WC run on Mn2FeGe(110) [F-43m, No. 216], 4.0 Å film finished: magnetic moment = 2.17 μ_B/atom
DFT (r2SCAN) run on AgCuF6(10-10) [R-3, No. 148], 4.5 Å film finished: magnetic moment = 0.00 μ_B/atom
hybrid DFT (HSE06) run on FeAs (iron arsenide), thin film exposing the (001) face, about 9 Å thick, with Bi for the outermost As finished: magnetic moment = 1.17 μ_B/atom
hybrid DFT (HSE06) run on Cs2SrMnBr6(10-10) [P-3m1, No. 164], 13.3 Å film finished: magnetic moment = 0.50 μ_B/atom
DFT (PBEsol) run on Ba2NiN2 [I4/mmm] finished: magnetic moment = 0.40 μ_B/atom
HISS run on MnCo5Ga2(100) [I4/mmm, No. 139], 6.0 Å film finished: magnetic moment = 1.65 μ_B/atom
DFT (PBEsol) run on Mn2Fe3Ge3 [R-3m, No. 166] (remark: doubtful) finished: magnetic moment = 0.25 μ_B/atom
hybrid DFT (HSE06) run on FePtNi2(100) [I4/mmm, No. 139], 5.5 Å film (remark: doubtful: the cells may be in different spin or electronic states, so their differences needn't come from the stated change) finished: magnetic moment = 1.44 μ_B/atom